DFT results

Calculations on MgCaGe [No. 129] with r²SCAN-L (remark: doubtful: the gap is so narrow that the bands may be inverted) yield an electron effective mass m* of 0.51 mₑ.
Calculations on CaSn2Te3 [Immm] with DFT (LDA) yield an electron effective mass m* of 0.12 mₑ.
With DFT-r2SCAN, we obtain for rubidium hydrogen selenide [No. 11] an electron effective mass m* of 0.36 mₑ.
With DFT-HSE06, we obtain for LaIn4AgS8 [R3m] an electron effective mass m* of 0.15 mₑ.
Calculations on VGe$_2$I$_6$ [No. 12] with N12 (remark: doubtful) yield an electron effective mass m* of 0.43 mₑ.
Calculations on CaPb2Br2Cl4 [Cm] with TASK yield an electron effective mass m* of 0.77 mₑ.
Calculations on La$_3$Na$_3$S$_3$Te$_2$Se [No. 8] with r²SCAN+SOC (remark: doubtful) yield an electron effective mass m* of 0.65 mₑ.
Calculations on PbCd$_2$MgSSe$_3$ [No. 6] with BEEF-vdW yield an electron effective mass m* of 0.20 mₑ.